DFT results

When the (0001) surface plane of NiPt2O6 in P-31m (terminated by half a layer of Ni over 3 O) is calculated with DFT (r2SCAN), the work function φ is 6.50 eV.

When the (100) surface plane of NdYbS3 in Cmcm (terminated by NdYbS3 over NdYbS3) is calculated with DFT (r2SCAN) (remark: 4f moments left out), the magnetic moment within the atomic spheres of the uppermost Yb atoms is 0.59 μ_B.

We ran r2SCAN with HSE06 band edges on interstitial Li in BeS in R3m and found that its transition level ε(+1/0) measured from the VBM is 3.95 eV and its transition level ε(+1/0) measured down from the CBM is 0.15 eV.

When the Lu self-interstitial in LuY3O6 in C2 is calculated with r2SCAN with HSE06 band edges (remark: further charges may be stable), the transition level ε(+3/+2) measured from the VBM is 3.97 eV, the transition level ε(+3/+2) measured down from the CBM is 1.62 eV, the transition level ε(+2/0) measured from the VBM is 4.45 eV and the transition level ε(+2/0) measured down from the CBM is 1.14 eV.

When Bi vacancy in BiGaTeO6 in P312 is calculated with r2SCAN with HSE06 band edges, the transition level ε(-2/-3) measured from the VBM is 0.73 eV and the transition level ε(-2/-3) measured down from the CBM is 2.86 eV.

When a vacancy on the Mg sublattice in MgHg2S3 in Imm2 is calculated with r2SCAN+rVV10 with HSE06 band edges, the transition level ε(+4/+2) measured from the VBM is 0.44 eV, the transition level ε(+4/+2) measured down from the CBM is 1.10 eV, the transition level ε(+2/0) measured from the VBM is 0.79 eV, the transition level ε(+2/0) measured down from the CBM is 0.75 eV, the transition level ε(0/-2) measured from the VBM is 0.81 eV and the transition level ε(0/-2) measured down from the CBM is 0.73 eV.

When N incorporated on the O sublattice in Al4CO4 in Cmc2_1 (Wyckoff site 4a, x = 0, y = 0.2, z = 0.84) is calculated with r2SCAN with HSE06 band edges, the number of unpaired electrons (q = +1) is 0.00, the number of unpaired electrons (q = 0) is 1 and the number of unpaired electrons (q = -1) is 0.00.

We ran DFT (r2SCAN) on the (001) surface plane of double perovskite Sr2NiReO6 (terminated by half a layer of Sr2O2 over NiReO4) and found that its mean tensile surface stress (τ11 + τ22)/2 is 0.2 N/m.

When Li incorporated on the Cd sublattice in Cu2CdGeTe2Se2 in Fmm2 is calculated with hybrid DFT (HSE06), the transition level ε(0/-1) measured from the VBM is 0.03 eV and the transition level ε(0/-1) measured down from the CBM is 0.58 eV.

We ran hybrid DFT (HSE06) on the Ge-Zr pair (Ge_Al–Zr_Al) in sapphire (Al2O3) (remark: some electrons of Ge_Al–Zr_Al(-4) may be the host's own; Ge_Al–Zr_Al(-4) may not be converged; the host may rearrange around Ge_Al–Zr_Al(-4)) and found that its net spin moment at charge -4 is 0 μ_B.

When F incorporated on the Te sublattice in Cu2HgSiTe3S in Cm (Wyck. 2a, frac. coords. 0.64 0 0.19, most defect-favoring growth limit) is calculated with r2SCAN+rVV10 with HSE06 band edges (remark: further charges may be stable), the formation energy for EF in the middle of the band gap is 1.37 eV.

We ran r2SCAN+rVV10 with HSE06 band edges on Co incorporated on the Sc sublattice in ScInTe3 in Cmc2_1 (at the defect's most favorable μ limit) and found that its defect formation energy at the valence band maximum (q = 0) is 1.15 eV, its defect formation energy at the valence band maximum (q = -1) is 1.44 eV and its defect formation energy at the valence band maximum (q = -2) is 2.49 eV.

When a vacancy on the In sublattice in Mg2In2Se5 in P-3m1 (at the defect's most favorable μ limit) is calculated with r2SCAN+rVV10 with HSE06 band edges (remark: further charges may be stable), the formation energy for EF in the middle of the band gap is 1.77 eV.

We ran r2SCAN+U on the (110) surface plane of β-BiFeO3 in Pnma (terminated by Bi over half a layer of O, O and O, from the bulk band edges) and found that its electron affinity (EA) is 3.34 eV.

When the (010) surface plane of ordered Mg0.25Zn0.75O in Cm (terminated by MgZn3O4 over MgZn3O4) is calculated with DFT (r2SCAN), the mean tensile surface stress (τ11 + τ22)/2 is -0.6 N/m.

When the (011) surface of Sr5Zr3F22 in P21212 (ending in F over 2 F, F and F) is calculated with DFT (r2SCAN), the γ_surf is 0.49 J/m².